Hf2ZrCN (R3m, #160), N-site B, 1 out of 7; DFT (PBE) (remark: doubtful: the average over energy may be far from the value at the Fermi level itself, and can even change the other way); near-Fermi-level density of states (DOS, window half-width ≈ 0.4 eV) 0.514 states/eV per atom
RuCuAl2 intermetallic (P4/mmm, #123); DFT (r2SCAN); near-Fermi-level density of states (DOS, window half-width ≈ 0.4 eV) 0.274 states/eV per atom
SrAlGe (strontium aluminum germanide) (P-6m2, #187), neutral Sr vacancy, simulation box of 24 atoms; DFT-LDA; near-Fermi-level density of states (DOS, window half-width ≈ 0.4 eV) 0.325 states/eV per atom
GST124 (R-3m, #166), neutral Te vacancy (next to 3 Ge and 3 Te), simulation box of 28 atoms; DFT (r2SCAN); near-Fermi-level density of states (DOS, window half-width ≈ 0.4 eV) 0.455 states/eV per atom
Ti2NbAl9 intermetallic (P-1, #2), neutral Al vacancy (site 2 of 4), simulation box of 24 atoms; revPBE; near-Fermi-level density of states (DOS, window half-width ≈ 0.4 eV) 0.530 states/eV per atom
A15 Nb3Ga (Pm-3n); PW91; near-Fermi-level density of states (DOS, window half-width ≈ 0.4 eV) 1.235 states/eV per atom
Ag4PdCuSn2 (Pm), Au substituting for Pd, 1 in 4; DFT (PBEsol); near-Fermi-level density of states (DOS, window half-width ≈ 0.4 eV) 0.298 states/eV per atom
LuRu2Si2 (lutetium ruthenium silicide) (I4/mmm, #139), neutral Lu antisite on the Ru site, simulation box of 25 atoms; DFT (r2SCAN); near-Fermi-level density of states (DOS, window half-width ≈ 0.4 eV) 0.485 states/eV per atom